Simulation summary

Pd2B in Pnnm (r2SCAN-relaxed structure, c < a < b) was studied in GGA-PBEsol, where its ballistic conductance per area (across the (111) plane) equals 0.561 ×10¹⁵ S/m².
SrAu3Ge in P4/nmm (r2SCAN lattice parameters and atomic positions) was studied in GGA-PBEsol, where its ballistic conductance per area (across the (001) plane) equals 0.562 ×10¹⁵ S/m², its ballistic conductance per area (across the (100) plane) equals 0.515 ×10¹⁵ S/m², its ballistic conductance per area (across the (110) plane) equals 0.443 ×10¹⁵ S/m², its ballistic conductance per area (across the (101) plane) equals 0.586 ×10¹⁵ S/m² and its ballistic conductance per area (across the (111) plane) equals 0.549 ×10¹⁵ S/m².
Rh8Zn5B4 in Cmmm (r2SCAN-relaxed structure, c < a < b) was studied in HSE, where its ballistic conductance per area (across the (001) plane) equals 0.560 ×10¹⁵ S/m², its ballistic conductance per area (across the (100) plane) equals 0.380 ×10¹⁵ S/m², its ballistic conductance per area (across the (010) plane) equals 0.266 ×10¹⁵ S/m², its ballistic conductance per area (across the (110) plane) equals 0.360 ×10¹⁵ S/m², its ballistic conductance per area (across the (101) plane) equals 0.539 ×10¹⁵ S/m² and its ballistic conductance per area (across the (011) plane) equals 0.553 ×10¹⁵ S/m².
Within r²SCAN+SOC, Pt2Al3 in P-3m1 (remark: not checked against measurements) is found to have a ballistic conductance per area (across the (0001) plane) of 0.298 ×10¹⁵ S/m², a ballistic conductance per area (across the (10-10) plane) of 0.471 ×10¹⁵ S/m², a ballistic conductance per area (across the (11-20) plane) of 0.477 ×10¹⁵ S/m², a ballistic conductance per area (across the (10-11) plane) of 0.422 ×10¹⁵ S/m² and a ballistic conductance per area (mean over all planes) of 0.422 ×10¹⁵ S/m².